{"compound": "Pt₂Ag", "space_group": "P3̄m1", "method": "HISS", "theoretical band gap [eV]": 0.0}